Simulation summary

Formula	System	Functional	Remark	Cu 2p3/2 core-level shift with respect to the substrate line [eV]
pristine Cu2O (111) facet	surface Cu atom (bonded to H and O, and to C of the adsorbate; 0.6 Å below the adsorbate-free surface's top heavy atom) beside reacted AlEt3 (split into C4H10Al (on Cu and O) and C2H5O (with O from the slab, with no bond to the surface)), coverage 0.81 per nm²	HSE06 ΔSCF on r2SCAN+rVV10 geometries	its lab check passed, but had no case like this; another termination may be more stable; the surface is metastable, as it has a lower form; other products may be lower; less sure for a transition metal in a compound	0.75